C10H8Br2F2N2Pd (P-1), at 1 GPa by rVV10 → maximum first-shell bond length around fluorine 2.252 angstrom, change in cell volume -6.210 %